Computed values

When KLi$_{6}$UO$_{6}$ (R$\bar{3}$m) is calculated with r2SCAN+U, the heat of formation is -2.50 eV per atom.
We ran r2SCAN meta-GGA on Ta$_{4}$Ir$_{5}$Sb$_{5}$ (I$\bar{4}$) and found that its heat of formation is -0.58 eV per atom.